Calculated properties

one added water molecule (whole or as two hydroxyls) in amorphous InGaZnO4 of low density (5.53 g/cm³), charge 0, as two hydroxyls, with O bonded to Zn at 1.92 Å, In at 2.13 Å, and O bonded to Zn at 1.89 Å, Zn at 1.93 Å / r²SCAN (remark: a learned potential made the glass) / ω_max of the defect (harmonic, host fixed) 3573 1/cm / Bader charge averaged over those O atoms -1.27 e
gaseous ZrClBr2⁻, triplet, anion of: dibromochlorozirconium / ωB97X-D3(BJ) (remark: a ground state's spin is unsure) / zero-point energy E_ZP 0.057 eV
reaction Ti(CH3CH(CH3)O)2* → Ti(CH3CH(CH3)O)(CH3C(CH3)O)* + H* on Al-terminated Al3Ti(110) / optB88-vdW//rev-vdW-DF2 (remark: the same calculation in rev-vdW-DF2 missed its lab check; the barrier may be too low, as DFT didn't follow the whole path) / activation energy from the adsorbed reactant 0.94 eV
gas-phase dissociation GeMe3Br → GeMe3 + Br / r2SCAN-D4//ωB97X-D3(BJ) (remark: not checked against measurements) / bond dissociation energy D_0 3.86 eV